Computed values

Formula; Symmetry; Case; Theory; Result
W₄S₅Te₃; #8; -3.6% biaxial (100) strain at constant perpendicular cell length; MACE-MPA-0+D3(BJ) (machine-learned potential); "energy relative to the unstrained cell 37.40 meV/atom; mean in-plane stress, positive in tension -8.765 GPa"
Na₅LiS₆; #38; (001) plane strained biaxially by -2.25%; DFT-LDA; theoretical smallest direct gap 1.556 eV
HfSn₃Se₈; #65; -; vdW-DF2; density of states within about 0.4 eV of the Fermi level 0.351 states/eV per atom
tetragonal SrTiO₃; #140; -3.6% biaxial (001) strain at constant perpendicular cell length; PET-OMat-S (machine-learned potential); "energy relative to the unstrained cell 40.95 meV/atom; mean in-plane stress, positive in tension -16.17 GPa"